Calculated properties

Formula & Symmetry & System & Theory & Remark & Energy of substitution [eV] \\
\hline
Ga$_2$CuSc & P4/mmm & zirconium dopant on a scandium site, 1 in 8 & r²SCAN & - & -0.2 \\
ZrNiSi2 & Cmcm & Co substituting for Ni, 1 in 8 & BLYP & doubtful: it includes the strain energy of another functional's geometry & -0.1 \\
Sn$_3$GaZn$_4$Sr$_2$ & P-4m2 & indium dopant on a tin site (4-fold site), 1 in 12 & r2SCAN+D3(BJ)-ATM & doubtful: it includes the strain energy of another functional's geometry & 0.1 \\
Al$_2$CdTe$_4$ & P-42m & germanium dopant on an aluminum site, 1 in 8 & r²SCAN & - & 1.9 \\
RuCu3Al8 & Pm-3m & Cd substituting for Al, 1 in 32 & HSE06 & - & 1.0 \\
ZrY$_3$O & R-3m & hafnium dopant on a zirconium site, 1 in 7 & HSE06 & doubtful: it includes the strain energy of another functional's geometry & 0.2 \\
NiIrScMg & F-43m & gold dopant on an iridium site, 1 in 8 & r2SCAN+rVV10 & - & 0.3 \\
SnGe$_2$Si$_3$N$_8$ & Imm2 & oxygen dopant on a nitrogen site (next to 2 Ge and 2 Si), 1 in 16 & LDA & doubtful: it includes the strain energy of another functional's geometry & -0.8 \\
cotunnite-type calcium fluoride & - & scandium dopant on a calcium site, 1 in 8 & r²SCAN & - & 2.3 \\
Au$_4$Pd$_2$Ti & C2/m & tungsten dopant on a titanium site, 1 in 4 & MACE-MPA-0 (machine-learned potential) & - & 2.9 \\
Pd₅YCaGe₂ & P4/mmm & aluminum substitutional on germanium, 1/8 substitution & r²SCAN & - & -0.2 \\
Bi$_2$MgTe$_4$ & - & lead dopant on a bismuth site in a sheet, 1 in 8 & HSE06 & doubtful: it includes the strain energy of another functional's geometry & 0.4 \\